DFT results

According to HSE06 hybrid DFT, BeSiAs2 (Pca21) has a theoretical VBM–CBM gap of 1.7 eV. At the HSE06 hybrid DFT level, thortveitite-type cadmium pyrovanadate shows a theoretical VBM–CBM gap of 4.0 eV. According to HSE06 hybrid DFT, K3BiSe3 (P2_13) has a theoretical VBM–CBM gap of 2.9 eV. According to HSE06 hybrid DFT, ordered Ge0.25Si0.75 (Pmma) has a theoretical VBM–CBM gap of 0.9 eV.